Computed values

Compound & Case & Theory & Remark & Result \\
\hline
H-covered AlN(000-1) & reaction Zn(C2H5)2(g) + H* → ZnC2H5* + C2H6(g) (exchange with a surface group; the molecule's C atom bonds to the surface group's H atom, and the rest of the molecule stays on the surface) at a surface N atom, H on three top atoms in four, 1.00 nm² cell & transition-state theory on r²SCAN+rVV10 & not checked against measurements & base-10 logarithm of the forward reaction rate (s⁻¹ per vacant site) for the gaseous reactant at 1 Torr and 1100 °C 1.8; base-10 logarithm of the forward reaction rate (s⁻¹ per vacant site) for the gaseous reactant at 1 Torr and 1350 °C 1.8; base-10 logarithm of the forward reaction rate (s⁻¹ per vacant site) for the gaseous reactant at 1 Torr and 1600 °C 1.8; log10(k/s⁻¹) from the adsorbed state at 1100 °C 9.3; log10(k/s⁻¹) from the adsorbed state at 1350 °C 9.9; log10(k/s⁻¹) from the adsorbed state at 1600 °C 10.3 \\
otherwise adsorbate-free GaSb(110) surface & reaction PH3(g) + Cl* → PH2* + HCl(g) (exchange with a surface group; the molecule's H atom bonds to the surface group's Cl atom, and the rest of the molecule stays on the surface) at a surface Ga atom, co-adsorbed H on an adjacent Sb, slab supercell with 1.58 nm² surface area per side & transition-state theory on r²SCAN+rVV10 & not checked against measurements; the products lie above the transition state; the saddle may be that of another motion & log₁₀ of the rate of crossing the barrier from the gas, per free site, in s⁻¹, at p = 1 Torr and T = 400 °C 1.2; log₁₀ of the rate of crossing the barrier from the gas, per free site, in s⁻¹, at p = 1 Torr and T = 550 °C 1.6; log₁₀ of the rate of crossing the barrier from the gas, per free site, in s⁻¹, at p = 1 Torr and T = 700 °C 1.9; log10(k/s⁻¹) from the adsorbed state at 400 °C 4.8; log10(k/s⁻¹) from the adsorbed state at 550 °C 6.3; log10(k/s⁻¹) from the adsorbed state at 700 °C 7.4 \\
Ge(100)-2×1 with the dangling bond of every dimer atom saturated by one H & etch step (*Ge)2(*GeH)Ge(CH3) + HF(g) → (*Ge)2GeF(CH3) + *GeH2 (HF breaking the Ge-Ge dimer bond), supercell cross-section 1.28 nm² & transition-state theory on HSE06-D3(BJ)//r²SCAN+rVV10 with a ωB97M-V cluster correction & r2SCAN+rVV10 missed its lab check on barriers & base-10 logarithm of the reaction rate in s⁻¹ per unoccupied site, starting from the gaseous reactant at 1 Torr and 25 °C -19.2; base-10 logarithm of the reaction rate in s⁻¹ per unoccupied site, starting from the gaseous reactant at 1 Torr and 250 °C -9.6; base-10 logarithm of the reaction rate in s⁻¹ per unoccupied site, starting from the gaseous reactant at 1 Torr and 600 °C -4.5; log10(k/s⁻¹) for barrier crossing from the adsorbed state at 25 °C -12.4 \\
hydroxylated HfO$_{2}$($\bar{1}$11) (monoclinic) with 2.3 terminal OH, 2.3 bridging OH and 2.3 H$_{2}$O per square nanometre & reaction O-H* + GaMe3 → O-GaMe2* + CH4 (first ligand exchange), periodic surface cell, 1.31 nm² & transition-state theory on rev-vdW-DF2//r²SCAN+rVV10 & r2SCAN+rVV10 missed its lab check on barriers & log₁₀ of the rate of crossing the barrier from the gas, per free site, in s⁻¹, at p = 1 Torr and T = 100 °C 2.4; log₁₀ of the rate of crossing the barrier from the gas, per free site, in s⁻¹, at p = 1 Torr and T = 200 °C 1.9; log₁₀ of the rate of crossing the barrier from the gas, per free site, in s⁻¹, at p = 1 Torr and T = 300 °C 1.5; log₁₀ of the rate of crossing the barrier from the gas, per free site, in s⁻¹, at p = 1 Torr and T = 400 °C 1.3 \\
hydroxylated ZrO$_{2}$(001) of the monoclinic phase, with 7.5 bridging OH groups per nm² & reaction O-H* + WF6 → O-WF5* + HF (first ligand exchange), slab area 1.07 nm² per cell & transition-state theory on HSE06-D3(BJ)//r²SCAN+rVV10 & r2SCAN+rVV10 missed its lab check on barriers & base-10 logarithm of the forward reaction rate (s⁻¹ per vacant site) for the gaseous reactant at 1 Torr and 400 °C 3.9; log10(k/s⁻¹) from the adsorbed state at 100 °C 0.2; log10(k/s⁻¹) from the adsorbed state at 200 °C 2.8; log10(k/s⁻¹) from the adsorbed state at 300 °C 4.5; log10(k/s⁻¹) from the adsorbed state at 400 °C 5.6 \\
hydroxylated β-Ga2O3(010), with 5.8 terminal OH and 5.8 bridging OH per nm² & reaction O-H* + SiCl4 → O-SiCl3* + HCl (first ligand exchange), 1.37 nm² cell & transition-state theory on HSE06-D3(BJ)//r²SCAN+rVV10 & r2SCAN+rVV10 missed its lab check on barriers; a higher saddle may lie on the way & base-10 logarithm of the forward reaction rate (s⁻¹ per vacant site) for the gaseous reactant at 1 Torr and 200 °C 3.7; base-10 logarithm of the forward reaction rate (s⁻¹ per vacant site) for the gaseous reactant at 1 Torr and 300 °C 3.3; base-10 logarithm of the forward reaction rate (s⁻¹ per vacant site) for the gaseous reactant at 1 Torr and 400 °C 2.9 \\
OH-terminated amorphous InGaZnO$_{4}$ (6.9 OH/nm²) & reaction O-SnBr3* + H2O → O-SnBr2(OH)* + HBr (co-reactant's ligand exchange; following O-H* + SnBr4 → O-SnBr3* + HBr; the grafted Sn is bonded to three O of the surface), periodic surface cell, 1.16 nm² & transition-state theory on ωB97M-V//r²SCAN+rVV10 & r2SCAN+rVV10 missed its lab check on barriers; a lower path may exist; one patch of a glass that a learned potential made; other bonds change too; the barrier may be largely the molecule's release from another site; the products lie above the transition state; the saddle may be that of another motion & log₁₀ of the rate of crossing the barrier from the gas, per free site, in s⁻¹, at p = 1 Torr and T = 300 °C -1.2; log₁₀ of the rate of crossing the barrier from the gas, per free site, in s⁻¹, at p = 1 Torr and T = 400 °C -0.6; log10(k/s⁻¹) from the adsorbed state at 100 °C -6.3; log10(k/s⁻¹) from the adsorbed state at 200 °C -2.1; log10(k/s⁻¹) from the adsorbed state at 300 °C 0.6; log10(k/s⁻¹) from the adsorbed state at 400 °C 2.6 \\
Si(100)-(2×1), with one H on each dimer atom & reaction Si-H* + AlCl3 → Si-Cl* + AlHCl2 (ligand's swap with surface hydrogen), 1.18 nm² cell & transition-state theory on r²SCAN+rVV10 & not checked against measurements; the products lie above the transition state & base-10 logarithm of the forward reaction rate (s⁻¹ per vacant site) for the gaseous reactant at 1 Torr and 100 °C -1.0; base-10 logarithm of the forward reaction rate (s⁻¹ per vacant site) for the gaseous reactant at 1 Torr and 200 °C -0.6; base-10 logarithm of the forward reaction rate (s⁻¹ per vacant site) for the gaseous reactant at 1 Torr and 300 °C -0.2; base-10 logarithm of the forward reaction rate (s⁻¹ per vacant site) for the gaseous reactant at 1 Torr and 400 °C 0.0; log10(k/s⁻¹) from the adsorbed state at 100 °C 0.8; log10(k/s⁻¹) from the adsorbed state at 200 °C 3.2 \\
β-Si3N4(0001) with 6.0 NH2 and 6.0 NH per nm² & reaction N-Si(SiCl3)Cl2* + NH2 → N-Si(SiCl3)Cl(NH2)* + Cl (ligand's substitution by a radical; following N-H* + Si2Cl6 → N-Si(SiCl3)Cl2* + HCl; the grafted Si is bonded to one NH of the surface; SiCl3 = trichlorosilyl), 1.50 nm² cell & transition-state theory on HSE06-D3(BJ)//r²SCAN+rVV10 with a CCSD(T) cluster correction & not checked against measurements; a barrierless path may exist & base-10 logarithm of the forward reaction rate (s⁻¹ per vacant site) for the gaseous reactant at 1 Torr and 100 °C -3.6; base-10 logarithm of the forward reaction rate (s⁻¹ per vacant site) for the gaseous reactant at 1 Torr and 200 °C -2.5; base-10 logarithm of the forward reaction rate (s⁻¹ per vacant site) for the gaseous reactant at 1 Torr and 300 °C -1.7; base-10 logarithm of the forward reaction rate (s⁻¹ per vacant site) for the gaseous reactant at 1 Torr and 400 °C -1.1; log₁₀(k$_{f}$ / s⁻¹) from the initial state, T = 100 °C 4.1; log₁₀(k$_{f}$ / s⁻¹) from the initial state, T = 200 °C 5.6 \\
α-cristobalite SiO2(101) with 4.9 single silanols per nm² & reaction O-H* + CrO2Cl2 → O-CrO2Cl* + HCl (first ligand exchange), 1.63 nm² cell & transition-state theory on r²SCAN+rVV10 & this method missed its lab check on barriers & log₁₀ of the rate of crossing the barrier from the gas, per free site, in s⁻¹, at p = 1 Torr and T = 100 °C -3.4; log₁₀ of the rate of crossing the barrier from the gas, per free site, in s⁻¹, at p = 1 Torr and T = 200 °C -2.6; log₁₀ of the rate of crossing the barrier from the gas, per free site, in s⁻¹, at p = 1 Torr and T = 300 °C -2.1; log₁₀ of the rate of crossing the barrier from the gas, per free site, in s⁻¹, at p = 1 Torr and T = 400 °C -1.8; log10(k/s⁻¹) from the adsorbed state at 100 °C 3.0; log10(k/s⁻¹) from the adsorbed state at 200 °C 4.8 \\
(100) surface of Si$_{0.5}$Ge$_{0.5}$ in the 2×1 reconstruction with one Cl at each end of every dimer & etch step (*Si)2SiCl2 + Cl2(g) → (*Si)SiCl3 + *SiCl (Cl2 breaking the Si-Si back bond; once the site has reacted with 1 Cl2), Si site with initial bond lengths Si–Cl 2.04 and 2.06 Å, Si–Si 2.33 and 2.33 Å, cleavage of the 2.33 Å bond, 1.22 nm² surface cell & transition-state theory on rev-vdW-DF2//r²SCAN+rVV10 & r2SCAN+rVV10 missed its lab check on barriers; a higher saddle may lie on the way; a lower path may exist; includes the strain of a crowded layer; one random arrangement of the alloy & base-10 logarithm of the reaction rate in s⁻¹ per unoccupied site, starting from the gaseous reactant at 1 Torr and 25 °C -9.4; base-10 logarithm of the reaction rate in s⁻¹ per unoccupied site, starting from the gaseous reactant at 1 Torr and 250 °C -4.4; base-10 logarithm of the reaction rate in s⁻¹ per unoccupied site, starting from the gaseous reactant at 1 Torr and 600 °C -1.6; log10(k/s⁻¹) for barrier crossing from the adsorbed state at 25 °C -2.9; log10(k/s⁻¹) for barrier crossing from the adsorbed state at 250 °C 3.2 \\
bare α-MoO3(010) & ligand transfer O* + SOF2 → O-SOF* + F*, which hands F to a top Mo atom (originally bonded to 6 O), 1.29 nm² cell & transition-state theory on rev-vdW-DF2//r²SCAN+rVV10 & not checked against measurements; the slab may be too thin & log10 of the rate per vacant site in s⁻¹ for barrier crossing from the gas phase, 1 Torr and 150 °C -15.5; log10 of the rate per vacant site in s⁻¹ for barrier crossing from the gas phase, 1 Torr and 250 °C -12.3; log10 of the rate per vacant site in s⁻¹ for barrier crossing from the gas phase, 1 Torr and 350 °C -10.1; log10(k/s⁻¹) from the adsorbed state at 150 °C -5.7; log10(k/s⁻¹) from the adsorbed state at 250 °C -2.3 \\
GaAs(110) clean surface & reaction PH3(g) → PH2* + H* (dissociative adsorption; PH2 goes to the Ga atom and H to the N atom) at two bonded surface atoms (bare Ga and bare N), periodic surface cell, 1.35 nm² & transition-state theory on rev-vdW-DF2//r²SCAN+rVV10 & r2SCAN+rVV10 missed its lab check on barriers & log₁₀ of the rate of crossing the barrier from the gas, per free site, in s⁻¹, at p = 1 Torr and T = 400 °C 0.5; log₁₀ of the rate of crossing the barrier from the gas, per free site, in s⁻¹, at p = 1 Torr and T = 550 °C 1.0; log₁₀ of the rate of crossing the barrier from the gas, per free site, in s⁻¹, at p = 1 Torr and T = 700 °C 1.3; log10(k/s⁻¹) from the adsorbed state at 400 °C 6.3; log10(k/s⁻¹) from the adsorbed state at 550 °C 7.4; log10(k/s⁻¹) from the adsorbed state at 700 °C 8.2 \\
otherwise H-saturated 3C-SiC(001)-2×1 slab & reaction SiCl3CH3(g) → SiCl2CH3* + Cl* (dissociative adsorption) at the two atoms of one dimer (bare Si and bare Si), periodic surface cell, 1.52 nm² & transition-state theory on r²SCAN+rVV10 & this method missed its lab check on barriers & log₁₀ of the rate of crossing the barrier from the gas, per free site, in s⁻¹, at p = 1 Torr and T = 1100 °C 1.8; log₁₀ of the rate of crossing the barrier from the gas, per free site, in s⁻¹, at p = 1 Torr and T = 1350 °C 1.8; log₁₀ of the rate of crossing the barrier from the gas, per free site, in s⁻¹, at p = 1 Torr and T = 1600 °C 1.7; log10(k/s⁻¹) from the adsorbed state at 1100 °C 11.3; log10(k/s⁻¹) from the adsorbed state at 1350 °C 11.4; log10(k/s⁻¹) from the adsorbed state at 1600 °C 11.4 \\
hydroxylated wurtzite ZnO(0001) with 5.6 bridging OH/nm² & reaction O-H* + InCp → O-In* + CpH (first ligand exchange), periodic surface cell, 1.08 nm² & transition-state theory on rev-vdW-DF2//r²SCAN+rVV10 & r2SCAN+rVV10 missed its lab check on barriers; the polar slab has an unscreened field; the products lie above the transition state & log₁₀ of the rate of crossing the barrier from the gas, per free site, in s⁻¹, at p = 1 Torr and T = 300 °C 2.7; log₁₀ of the rate of crossing the barrier from the gas, per free site, in s⁻¹, at p = 1 Torr and T = 400 °C 2.5; log10(k/s⁻¹) from the adsorbed state at 100 °C -0.2; log10(k/s⁻¹) from the adsorbed state at 200 °C 2.5; log10(k/s⁻¹) from the adsorbed state at 300 °C 4.3; log10(k/s⁻¹) from the adsorbed state at 400 °C 5.5 \\
unpassivated In$_{0.5}$Ga$_{0.5}$As(110) surface & etch step *AsH + HCl(g) → Cl (on 1 In) + *AsH-H (HCl splitting its H-Cl bond; once the site has reacted with 1 HCl), supercell cross-section 1.46 nm² & transition-state theory on RPBE//r²SCAN+rVV10 & not checked against measurements; a barrierless path may exist; the alloy is an ordered stand-in & base-10 logarithm of the reaction rate in s⁻¹ per unoccupied site, starting from the gaseous reactant at 1 Torr and 250 °C -2.8; base-10 logarithm of the reaction rate in s⁻¹ per unoccupied site, starting from the gaseous reactant at 1 Torr and 600 °C -0.4; log10(k/s⁻¹) for barrier crossing from the adsorbed state at 25 °C -0.4; log10(k/s⁻¹) for barrier crossing from the adsorbed state at 250 °C 5.4 \\
clean Al(111) & reaction B2H6 → H* + B2H5* (dissociative adsorption), periodic surface cell, 1.10 nm² & transition-state theory on RPBE//r²SCAN+rVV10 & r2SCAN+rVV10 missed its lab check on barriers & log₁₀ of the rate of crossing the barrier from the gas, per free site, in s⁻¹, at p = 1 Torr and T = 100 °C -14.2; log₁₀ of the rate of crossing the barrier from the gas, per free site, in s⁻¹, at p = 1 Torr and T = 200 °C -10.6; log₁₀ of the rate of crossing the barrier from the gas, per free site, in s⁻¹, at p = 1 Torr and T = 300 °C -8.3; log₁₀ of the rate of crossing the barrier from the gas, per free site, in s⁻¹, at p = 1 Torr and T = 400 °C -6.5 \\
AlF$_{3}$ in amorphous form & ligand transfer F* + TiCl4 → Cl* + TiFCl3, which hands Cl to a top Al atom (originally bonded to 5 F), 1.39 nm^2 surface supercell & transition-state theory on HSE06-D3(BJ)//r²SCAN+rVV10 & r2SCAN+rVV10 missed its lab check on barriers; a lower path may exist; one site of one small amorphous model; the barrier may be largely the molecule's release from another site; the products lie above the transition state & log10 of the rate per vacant site in s⁻¹ for barrier crossing from the gas phase, 1 Torr and 150 °C 1.1; log10 of the rate per vacant site in s⁻¹ for barrier crossing from the gas phase, 1 Torr and 250 °C 1.1; log10 of the rate per vacant site in s⁻¹ for barrier crossing from the gas phase, 1 Torr and 350 °C 1.1; log10(k/s⁻¹) from the adsorbed state at 150 °C 3.0; log10(k/s⁻¹) from the adsorbed state at 250 °C 4.8; log10(k/s⁻¹) from the adsorbed state at 350 °C 6.0 \\
amorphous AlOF & ligand transfer F* + SiCl3(CH3) → Cl* + SiFCl2(CH3), which hands Cl to a top Al atom (originally bonded to 4 F and 2 O), 1.39 nm² cell & transition-state theory on RPBE//r²SCAN+rVV10 & r2SCAN+rVV10 missed its lab check on barriers; one site of one small amorphous model; the barrier may be largely the molecule's release from another site; the starting site has a lower form & log10 of the rate per vacant site in s⁻¹ for barrier crossing from the gas phase, 1 Torr and 150 °C -21.3; log10 of the rate per vacant site in s⁻¹ for barrier crossing from the gas phase, 1 Torr and 250 °C -17.1; log10 of the rate per vacant site in s⁻¹ for barrier crossing from the gas phase, 1 Torr and 350 °C -14.3 \\
bare (100) facet of NiO & etch step CH2F2(g) → CH2F (on 1 Ni and 1 O) + F (on 1 Ni) (CH2F2 breaking its C-F bond), 1.38 nm^2 surface supercell & transition-state theory on rev-vdW-DF2//r²SCAN+rVV10 & not checked against measurements; a lower path may exist; no Hubbard U & log10 of the rate per vacant site in s⁻¹ for barrier crossing from the gas phase, 1 Torr and 25 °C -26.2; log10 of the rate per vacant site in s⁻¹ for barrier crossing from the gas phase, 1 Torr and 250 °C -14.1; log10 of the rate per vacant site in s⁻¹ for barrier crossing from the gas phase, 1 Torr and 600 °C -7.4; log10(k/s⁻¹) from the adsorbed state at 25 °C -19.3; log10(k/s⁻¹) from the adsorbed state at 250 °C -5.5; log10(k/s⁻¹) from the adsorbed state at 600 °C 1.9 \\
hydroxylated rutile SnO$_{2}$(110) with 4.7 terminal OH and 4.7 μ-OH per nm² & reaction O-GaEt2* + H2O → O-GaEt(OH)* + C2H6 (co-reactant's ligand exchange; following O-H* + GaEt3 → O-GaEt2* + C2H6; the grafted Ga is bonded to one O and one OH of the surface), periodic surface cell, 1.29 nm² & transition-state theory on rev-vdW-DF2//r²SCAN+rVV10 & r2SCAN+rVV10 missed its lab check on barriers; sensitive to the slab's thickness & log₁₀ of the rate of crossing the barrier from the gas, per free site, in s⁻¹, at p = 1 Torr and T = 100 °C -5.0; log₁₀ of the rate of crossing the barrier from the gas, per free site, in s⁻¹, at p = 1 Torr and T = 200 °C -3.6; log₁₀ of the rate of crossing the barrier from the gas, per free site, in s⁻¹, at p = 1 Torr and T = 300 °C -2.6; log₁₀ of the rate of crossing the barrier from the gas, per free site, in s⁻¹, at p = 1 Torr and T = 400 °C -1.9; log10(k/s⁻¹) from the adsorbed state at 100 °C -3.2; log10(k/s⁻¹) from the adsorbed state at 200 °C 0.1 \\
single-layer MoS$_{2}$ with 1 of every 16 top-layer S atoms removed & etch step SF4(g) → F (on 3 Mo) + SF3 (near the surface, with no covalent bond to it) (SF4 breaking its S-F bond), supercell cross-section 1.40 nm² & transition-state theory on rev-vdW-DF2//r²SCAN+rVV10 & not checked against measurements; the path was followed in a higher electronic state & base-10 logarithm of the reaction rate in s⁻¹ per unoccupied site, starting from the gaseous reactant at 1 Torr and 25 °C -4.2; base-10 logarithm of the reaction rate in s⁻¹ per unoccupied site, starting from the gaseous reactant at 1 Torr and 250 °C -1.5; base-10 logarithm of the reaction rate in s⁻¹ per unoccupied site, starting from the gaseous reactant at 1 Torr and 600 °C 0.1; log10(k/s⁻¹) for barrier crossing from the adsorbed state at 25 °C 2.4; log10(k/s⁻¹) for barrier crossing from the adsorbed state at 250 °C 6.7; log10(k/s⁻¹) for barrier crossing from the adsorbed state at 600 °C 9.0 \\
amorphous Si2N2O with 1.7 NH2, 3.4 OH and 3.4 NH per nm² & reaction NH2* + H2O → OH* + NH3 (surface group's replacement), 1.18 nm² cell & transition-state theory on r²SCAN+rVV10 & not checked against measurements; its edge-sharing tetrahedra may be unusually reactive; one patch of a glass that a learned potential made & base-10 logarithm of the forward reaction rate (s⁻¹ per vacant site) for the gaseous reactant at 1 Torr and 200 °C -1.8; base-10 logarithm of the forward reaction rate (s⁻¹ per vacant site) for the gaseous reactant at 1 Torr and 300 °C -1.2; base-10 logarithm of the forward reaction rate (s⁻¹ per vacant site) for the gaseous reactant at 1 Torr and 400 °C -0.8; log10(k/s⁻¹) from the adsorbed state at 100 °C -2.7; log10(k/s⁻¹) from the adsorbed state at 200 °C 0.5; log10(k/s⁻¹) from the adsorbed state at 300 °C 2.6 \\
clean GaAs(110), strained by +1.5% in its plane & reaction AsH3(g) → AsH2* + H* (dissociative adsorption; AsH2 goes to the Ga atom and H to the As atom) at two bonded surface atoms (bare Ga and bare As), 1.39 nm² cell & transition-state theory on rev-vdW-DF2//r²SCAN+rVV10 & r2SCAN+rVV10 missed its lab check on barriers & log₁₀ of the rate of crossing the barrier from the gas, per free site, in s⁻¹, at p = 1 Torr and T = 400 °C -2.2; log₁₀ of the rate of crossing the barrier from the gas, per free site, in s⁻¹, at p = 1 Torr and T = 550 °C -1.3; log₁₀ of the rate of crossing the barrier from the gas, per free site, in s⁻¹, at p = 1 Torr and T = 700 °C -0.6; log10(k/s⁻¹) from the adsorbed state at 400 °C 4.6; log10(k/s⁻¹) from the adsorbed state at 550 °C 6.0; log10(k/s⁻¹) from the adsorbed state at 700 °C 7.0 \\